With r2SCAN shifted to the HSE06 gap with spin–orbit coupling, we obtain for orthorhombic YbCO3 (space group Pmmn) a refractive index at long wavelengths of 2.04, an electronic permittivity of 4.18, a refractive index at 589 nm of 2.20, a birefringence at long wavelengths of 0.132, a birefringence at 589 nm of 0.127 and a Abbe number of 6.0.
With DFT (r2SCAN), we obtain for tetragonal Li2AgSn2 (space group I41/amd) a field gradient Vzz (Li) of 0.03 ×10²¹ V/m², a field gradient Vzz (Ag) of -1.25 ×10²¹ V/m², a field gradient's asymmetry (Ag) of 0.00, a field gradient Vzz (Sn) of 8.66 ×10²¹ V/m² and a field gradient's asymmetry (Sn) of 0.65.
With hybrid DFT (HSE06), we obtain for monoclinic MnCrF5 (space group C2/c) a sizes of the largest moments within atomic spheres (Mn) of 4.19 μB and a sizes of the largest moments within atomic spheres (Cr) of 2.44 μB.
With DFT (r2SCAN), we obtain for orthorhombic MnNi14Ir (space group Amm2) a states at the Fermi level of 1.07 per eV per atom.
Calculations on triclinic C30H28O4S4 (space group P-1) with r2SCAN+rVV10 yield a formation energy of -0.1 eV per atom.
With DFT (r2SCAN), we obtain for monoclinic KAgZrS3 (space group P21/m) a nearest neighbours (Ag–S) of 2.47 Å, a nearest neighbours (Zr–S) of 2.53 Å and a nearest neighbours (K–S) of 3.20 Å.
With r2SCAN+rVV10 shifted to the HSE06 gap, we obtain for tetragonal TlBaNpS4 (space group I4mm) a calculated onset above band gap of 0.05 eV, an onset of direct absorption at 10 per μm of 1.77 eV, a direct absorption at 589 nm of 17 per μm and an efficiency of an ideal solar cell 0.5 μm thick by direct absorption of 30.6 %.
Calculations on BaZnSb2 (space group Pnma) with r2SCAN+rVV10 yield a resistivity times mean free path along worst axis of 312 ×10⁻¹⁶ Ω m².
With DFT (r2SCAN), we obtain for orthorhombic SrZn2AsN (space group Cmcm) a bulk over shear modulus of 2.05, a longitudinal sound speed of 4.68 km/s, a transverse sound speed of 2.55 km/s, a mean sound speed of 2.84 km/s, a Debye temperature of 325 K and a minimum lattice thermal conductivity of 0.81 W/(m K).
With hybrid DFT (HSE06), we obtain for monoclinic NbVRu2Sb2 (space group Pm) a calculated least direct gap of 1.25 eV, a calculated band gap with spin-orbit coupling of 1.01 eV and a calculated least direct gap with spin-orbit coupling of 1.24 eV.
With DFT (r2SCAN), we obtain for tetragonal Pd4S (space group P-421c) a states at the Fermi level per eV per atom of its element (Pd 4d) of 0.45 and a states at the Fermi level per eV per atom of its element (S 3p) of 0.39.
Calculations on Rb3CaHg2F9 (space group P-3m1) with r2SCAN shifted to the HSE06 gap yield an onset of direct absorption at 1 per μm of 4.16 eV, a calculated onset above band gap of 0.20 eV, an onset of direct absorption at 10 per μm of 6.02 eV, a direct absorption at 589 nm of 0.00 per μm and an efficiency of an ideal solar cell 0.5 μm thick by direct absorption of 0.0 %.